When Y4CuI5 [C2/m] is calculated with HSE06, the ρ_calc is 5.15 g cm⁻³ and the decomposition energy (negative if stable) is 14 meV atom⁻¹.

When NaSr₂LaTi₄O₁₂ [P4̄2m] is calculated with HSE06, the ρ_calc is 5.14 g cm⁻³ and the decomposition energy (negative if stable) is 15 meV atom⁻¹.

We ran r²SCAN on Ba₃Pd₄Sb₄ [C2/m] and found that its ρ_calc is 7.26 g cm⁻³, its decomposition energy (negative if stable) is -5 meV atom⁻¹, its cohesive energy of the solid is 3.93 eV atom⁻¹ and its electronic density of states at the Fermi level N(EF) is 0.45 per eV per atom.

When Ba4GaO [P21/m] is calculated with r²SCAN, the ρ_calc is 4.23 g cm⁻³, the decomposition energy (negative if stable) is 37 meV atom⁻¹, the cohesive energy of the solid is 3.36 eV atom⁻¹ and the electronic density of states at the Fermi level N(EF) is 0.17 per eV per atom.

When NiAuSn₂ [P3̄m1] is calculated with r²SCAN, the ρ_calc is 10.48 g cm⁻³, the decomposition energy (negative if stable) is -23 meV atom⁻¹, the cohesive energy of the solid is 3.85 eV atom⁻¹ and the electronic density of states at the Fermi level N(EF) is 0.47 per eV per atom.

When Fe₂Zn₃ [I4/mmm] is calculated with r2SCAN+rVV10, the ρ_calc is 7.90 g cm⁻³, the decomposition energy (negative if stable) is 41 meV atom⁻¹, the cohesive energy of the solid is 2.95 eV atom⁻¹ and the electronic density of states at the Fermi level N(EF) is 0.45 per eV per atom.

In the lab, CaMnSi2O6 (C2/c) shows a density of 3.56 g/cm³ (johannsenite). We ran r2SCAN+U on johannsenite (CaMnSi₂O₆) and found that its ρ_calc is 3.55 g cm⁻³ and its decomposition energy (negative if stable) is 0 meV atom⁻¹.

We ran r2SCAN+U on PtCrSbO₆ [P2₁] and found that its ρ_calc is 7.92 g cm⁻³ and its decomposition energy (negative if stable) is 15 meV atom⁻¹.